HSE06 predicts that diffusion of interstitial titanium in zinc-blende InP (F-43m) (+4 charge state) has a 3D migration barrier of 2.28 eV.

r2SCAN with HSE06 band edges gives Mg on Y's site in Cs3Y(PO4)2 (P21) (site 2a at 0.34 0.79 0.34, in the growth that favours it most) (remark: further charges may be stable) an E_form at the VBM (q = 0) of 1.12 eV and an E_form at the VBM (q = -1) of 2.99 eV.

r2SCAN predicts that diffusion of interstitial silver in diamond-cubic C (Fd-3m) (+1 charge state) has a 3D migration barrier of 4.23 eV.

HSE06 gives the tetragonal BiCu2O2S2Y (1 0 0) surface (P4mm) (outermost layer YCuOS, subsurface BiCuOS, from the bulk band edges) an E_vac − E_CBM of 3.4 eV.